First-principles data

formula; space group; theory; result
Sc4AlGeN2; P-6m2; r2SCAN meta-GGA; "mean Bader basin volume (Sc) 10.5 Å³; mean Bader basin volume (Al) 28.6 Å³; mean Bader basin volume (Ge) 26.0 Å³; mean Bader basin volume (N) 14.5 Å³"
Y6CoIr; Pmc21; r2SCAN meta-GGA; "mean Bader basin volume (Y) 23.1 Å³; mean Bader basin volume (Co) 35.7 Å³; mean Bader basin volume (Ir) 40.7 Å³"